DFT results

| compound | system | method | remark | TS Ir···O distance (bond cleavage) [angstrom] | magnitude of the imaginary frequency at the transition state in the rigid-slab approximation [cm⁻¹] | net Bader charge of the adsorbate at the transition state [e] | ZPE correction to E_a,fwd [eV] |
|---|---|---|---|---|---|---|---|
| surface reaction [Ir(CH3C(O)CHC(CH2)O)(acac)]_ad → [Ir(acac)]_ad + [CH3C(O)CHC(CH2)O]_ad on the (100) facet of Ir | acac: acetylacetonate | rev-vdW-DF2 | the barrier may be far too high, as the path may not begin at the reactant's lowest pose | 2.97 | 87 | -0.39 | 0.01 |